Computed values

* rhombohedral rubidium tantalate in R3m, no. 160: DFT-r2SCAN calculated density 7.85 g/cm³
* monoclinic CuHf4Si4 in C2/m, no. 12: DFT-r2SCAN calculated density 10.07 g/cm³, decomposition energy ΔEd (compound minus competing phases) -9 meV/atom, E_coh 6.13 eV/atom, D(EF) 0.32 per eV per atom